DFT results

compound, system, method, remark, specific resistance added to the clean boundary's [fΩ m²], specific resistance [fΩ m²], mean electron reflection probability [%], Landauer conductance per area [×10¹⁵ S/m²]
Cu at the (11-21)[1-100] symmetric tilt boundary in hexagonal close-packed Ru, "substitutional at Ru site, 1.19 solute atoms/nm²", PBEsol + Landauer transport, the same calculation in r2SCAN missed its lab check on pure metals' clean boundaries; may not be converged, 0.064, 0.462, 41.9, 0.9069
Ni substituting for Al at the Σ3 (111)[1-10] symmetric tilt grain boundary in CsCl-type NiAl, 3.52 solute atoms per nm², r2SCAN + Landauer transport, this method missed its lab check on pure metals' clean boundaries; may not be converged, 0.367, 1.07, 53.5, 0.5015
Cl substituting for Si at the (101) twin boundary in MnP-type NiSi, 1.98 solute atoms per nm², PBEsol + Landauer transport, the same calculation in r2SCAN missed its lab check on pure metals' clean boundaries; a lower structure may exist; the solute changed the boundary's structure; may not be converged, 0.7, 2.31, 59.3, 0.2573
C at the Σ9 (221)[1-10] symmetric tilt grain boundary in fcc Cu, "interstitial solute, 5.21×10¹⁴ atoms/cm²", LAK + Landauer transport, the same calculation in r2SCAN missed its lab check on pure metals' clean boundaries, 0.276, 0.529, 37.6, 0.7096
Ta at the Σ5 (210)[001] symmetric tilt grain boundary in bcc Mo, "substitutional at Mo site, 1.13 solute atoms/nm²", LAK + Landauer transport, the same calculation in r2SCAN missed its lab check on pure metals' clean boundaries; may not be converged, -0.007, 0.984, 53.5, 0.5430
S at the Σ9 (221)[1-10] symmetric tilt grain boundary in fcc Ir, "substitutional at Ir site, 4.51 solute atoms/nm²", LAK + Landauer transport, the same calculation in r2SCAN missed its lab check on pure metals' clean boundaries; may not be converged, 0.157, 0.832, 61.5, 0.7398
S on the Al site at the Σ3 (111)[1-10] symmetric tilt grain boundary of CsCl-type RuAl, solute coverage of 3.24 nm⁻², PBEsol + Landauer transport, the same calculation in r2SCAN missed its lab check on pure metals' clean boundaries; the functionals differ widely on the added resistance; may not be converged, 0.1, 1.60, 68.9, 0.4313
Cl substituting for Co at the Σ11 (113)[1-10] symmetric tilt grain boundary in fluorite CoSi2, 1.07 solute atoms per nm², LAK + Landauer transport, the same calculation in r2SCAN missed its lab check on pure metals' clean boundaries, 0.22, 2.26, 64.2, 0.2838
tin at the Σ5 [001](210) symmetrical tilt grain boundary in fcc rhodium, "substitutional at Rh site, 6.19 solute atoms/nm²", r2SCAN + Landauer transport, this method missed its lab check on pure metals' clean boundaries; may not be converged, 0.322, 0.631, 59.8, 0.9477